Computed values

[r2SCAN] Ca2RhIrN2 in Pmmm (remark: metallic, and in good metals electrons carry most of the heat): bulk over shear modulus = 2.01, longitudinal sound speed = 5.15 km/s, transverse sound speed = 2.82 km/s, mean sound speed = 3.14 km/s, Debye temperature = 369 K, minimum lattice thermal conductivity = 0.93 W/(m K)
[r2SCAN+rVV10] orthorhombic Ag₂SbS₃ in Imm2 (remark: metallic, and in good metals electrons carry most of the heat): bulk over shear modulus = 4.15, longitudinal sound speed = 2.87 km/s, transverse sound speed = 1.23 km/s, mean sound speed = 1.39 km/s, Debye temperature = 145 K, minimum lattice thermal conductivity = 0.37 W/(m K)
[r2SCAN] Sc2Ti4Al3C3 in C2/c (remark: metallic, and in good metals electrons carry most of the heat): bulk over shear modulus = 1.28, longitudinal sound speed = 8.36 km/s, transverse sound speed = 5.17 km/s, mean sound speed = 5.70 km/s, Debye temperature = 693 K, minimum lattice thermal conductivity = 1.7 W/(m K)
[r2SCAN+rVV10] NiPS in Pbcn: bulk over shear modulus = 1.45, longitudinal sound speed = 5.78 km/s, transverse sound speed = 3.46 km/s, mean sound speed = 3.83 km/s, Debye temperature = 456 K, minimum lattice thermal conductivity = 1.1 W/(m K)